Simulation summary

| crystal | space group | method | result |
|---|---|---|---|
| delta′-LiAl3 | Pm-3m | r²SCAN | partial DOS of Al 3p states at EF per eV and Al atom 0.28 |
| In2YLa6 | C2/m | r²SCAN | partial DOS of La 5d states at EF per eV and La atom 0.81; partial DOS of La 4f states at EF per eV and La atom 0.096; partial DOS of Y 4d states at EF per eV and Y atom 0.70; partial DOS of In 5s states at EF per eV and In atom 0.020; partial DOS of In 5p states at EF per eV and In atom 0.45 |
| Pd2SrSi2 | I4/mmm | r²SCAN | partial DOS of Sr 4d states at EF per eV and Sr atom 0.53; partial DOS of Pd 4d states at EF per eV and Pd atom 0.38; partial DOS of Si 3p states at EF per eV and Si atom 0.56 |
| InZn2Mg3 | Cmmm | r²SCAN | partial DOS of Zn 3d states at EF per eV and Zn atom 0.005; partial DOS of In 5s states at EF per eV and In atom 0.097; partial DOS of In 5p states at EF per eV and In atom 0.48 |
| In5Fe2Sc4 | P2/m | r²SCAN | partial DOS of Sc 3d states at EF per eV and Sc atom 0.70; partial DOS of Fe 3d states at EF per eV and Fe atom 0.69; partial DOS of In 5s states at EF per eV and In atom 0.033; partial DOS of In 5p states at EF per eV and In atom 0.40 |
| AuPd3Ta | C2/m | r²SCAN | partial DOS of Ta 5d states at EF per eV and Ta atom 0.82; partial DOS of Pd 4d states at EF per eV and Pd atom 0.18; partial DOS of Au 5d states at EF per eV and Au atom 0.11 |
| Zn6Cu3La2 | P-62m | r²SCAN | partial DOS of La 5d states at EF per eV and La atom 1.26; partial DOS of La 4f states at EF per eV and La atom 0.12; partial DOS of Cu 3d states at EF per eV and Cu atom 0.093; partial DOS of Zn 3d states at EF per eV and Zn atom 0.009 |
| HgNa3Cs | P21/m | r²SCAN | partial DOS of Hg 5d states at EF per eV and Hg atom 0.005 |
| Ga4Cu3IrCa2 | P-4m2 | r²SCAN | partial DOS of Ca 3d states at EF per eV and Ca atom 0.33; partial DOS of Ir 5d states at EF per eV and Ir atom 0.44; partial DOS of Cu 3d states at EF per eV and Cu atom 0.098; partial DOS of Ga 4s states at EF per eV and Ga atom 0.038; partial DOS of Ga 4p states at EF per eV and Ga atom 0.41 |
| Ag2Pd2Y3 | Cmmm | r²SCAN | partial DOS of Y 4d states at EF per eV and Y atom 0.88; partial DOS of Pd 4d states at EF per eV and Pd atom 0.12; partial DOS of Ag 4d states at EF per eV and Ag atom 0.054 |
| Mo5W | C2/m | r²SCAN | partial DOS of W 5d states at EF per eV and W atom 0.39; partial DOS of Mo 4d states at EF per eV and Mo atom 0.48 |
| Al5Ba5Ge | P-6m2 | r²SCAN | partial DOS of Ba 5d states at EF per eV and Ba atom 0.25; partial DOS of Al 3p states at EF per eV and Al atom 0.28; partial DOS of Ge 4s states at EF per eV and Ge atom 0.003; partial DOS of Ge 4p states at EF per eV and Ge atom 0.40 |
| Al2Pt2Ba | P21/c | r²SCAN | partial DOS of Ba 5d states at EF per eV and Ba atom 0.49; partial DOS of Pt 5d states at EF per eV and Pt atom 0.16; partial DOS of Al 3p states at EF per eV and Al atom 0.44 |
| Rh3MnH4 | Pm-3m | r²SCAN | partial DOS of Mn 3d states at EF per eV and Mn atom 0.099; partial DOS of Rh 4d states at EF per eV and Rh atom 0.51; partial DOS of H 1s states at EF per eV and H atom 0.027 |
| ScYP2 | R-3m | r²SCAN | partial DOS of Y 4d states at EF per eV and Y atom 0.098; partial DOS of Sc 3d states at EF per eV and Sc atom 0.094; partial DOS of P 3p states at EF per eV and P atom 0.081 |
| Sc8CS3 | R-3m | r²SCAN | partial DOS of Sc 3d states at EF per eV and Sc atom 0.66; partial DOS of C 2p states at EF per eV and C atom 0.058; partial DOS of S 3p states at EF per eV and S atom 0.033 |